optB86b-vdW on r²SCAN geometries predicts that lithium impurity atoms dissolved in HfN (hafnium nitride) (Fm-3m) (chemical potentials bounded by the elemental phases or spontaneous vacancy formation, competing compounds not considered) (remark: the same calculation in r2SCAN missed its lab check) has a Q (V_Hf mechanism, equilibrium, Hf-rich, from the most stable site) of 5.33 eV and a Q (V_Hf mechanism, equilibrium, N-rich, from the most stable site) of 3.67 eV.